Simulation summary

r²SCAN+U run on RhCu₃K₂F₁₂ (space group No. 2) finished: local magnetic moment on Rh = 0.56 μ_B
DFT (r2SCAN) run on AlCeH₆ (space group No. 148) finished: local magnetic moment on Ce = 0.91 μ_B
DFT (r2SCAN) run on Pt₂PdF₉ (space group No. 5) finished: local magnetic moment on Pd = 0.87 μ_B, local magnetic moment on Pt = -0.05 μ_B
DFT (r2SCAN) run on Pd₂Ni (space group No. 71) finished: local magnetic moment on Pd = 0.28 μ_B
DFT (r2SCAN) run on NpNa₃F₈ (space group No. 139) finished: local magnetic moment on Np = 1.79 μ_B
DFT (r2SCAN) run on TaAmRa₂O₆ (space group No. 148) finished: local magnetic moment on Am = 5.37 μ_B
DFT (r2SCAN) run on PuCu₂LaO₂Se₂ (space group No. 99) finished: local magnetic moment on Pu = 4.30 μ_B